Computed values

We ran DFT-r2SCAN on the Sr-In compound Sr<sub>2</sub>In<sub>3</sub> [Fdd2, #43] (remark: metallic, and in good metals electrons carry most of the heat) and found that its bulk-to-shear modulus ratio is 1.61, its longitudinal wave velocity is 3.45 km/s, its transverse acoustic velocity is 2.01 km/s, its Debye velocity is 2.23 km/s, its Debye temperature T<sub>D</sub> is 209 K and its minimum lattice thermal conductivity is 0.41 W/m-K.